Simulation summary

Calculations on SnTiPb<sub>2</sub>O<sub>6</sub> [P4mm] with MACE-MPA-0+D3(BJ) (machine-learned potential) (remark: without LO-TO splitting) yield a highest phonon wavenumber at q = 0 (without LO–TO splitting) of 747 cm⁻¹.
Calculations on MnLa<sub>2</sub>Sb<sub>4</sub> [P-4m2] (applied [100]–[001] shear of +1.8%) with PBEsol yield a density of states within about 0.4 eV of the Fermi energy of 0.492 states/eV per atom, a maximum local spin moment of 3.179 μB, an energy relative to the unstrained structure of 0.800 meV/atom and a shearing stress (τ) of 0.540 GPa.
Calculations on TaTiZrN<sub>3</sub> [P-3m1] (ordering with P-3m1 symmetry, 33% of pairs unlike) with r²SCAN yield a calculated energy gap of 0.00 eV.
Calculations on ordered Cd<sub>0.5</sub>Hg<sub>0.5</sub>Te [R3m] (uniaxially strained by +3% along [0001]) with PBEsol yield an energy relative to the unstrained structure of 4.925 meV/atom and a uniaxial normal stress (compression negative) of 1.619 GPa.
With r²SCAN, we obtain for ZnCd<sub>2</sub>MgO<sub>4</sub> [R3m] a mean atomic volume of 14.0 Å³ per atom.
Calculations on PdAg [P3m1] ((11-20) plane strained biaxially by -2.4%) with AM05 (remark: doubtful) yield a density of states within about 0.2 eV of the Fermi energy of 0.688 states/eV per atom.
With PBE, we obtain for ordered Sn<sub>0.75</sub>Ge<sub>0.25</sub>O<sub>2</sub> [C2/m] an electron effective mass m* of 0.19 m_0.
Calculations on Ga<sub>3</sub>InSe<sub>3</sub>S [P3m1] (under 6 GPa) with r2SCAN+D3(BJ) yield an electron effective mass m* of 0.56 m_0.
Calculations on CdMgPCl [Pmm2] with PET-OMat-S (machine-learned potential) yield an E<sub>f</sub> of -0.79 eV per atom.
With LDA, we obtain for Co<sub>3</sub>Fe [Cmmm] ((001) plane strained biaxially by +2.4%) a mean atomic volume of 10.3 Å³ per atom.
With PBE, we obtain for Pd<sub>6</sub>GeSi<sub>2</sub> [P-6] (under 9 GPa) a density of states within about 0.2 eV of the Fermi energy of 0.230 states/eV per atom.
Calculations on a 2D slab of Bi<sub>5</sub>SbS<sub>9</sub> (both in-plane lattice constants changed by +1%) with HSE03 yield a calculated minimum vertical band gap of 1.426 eV.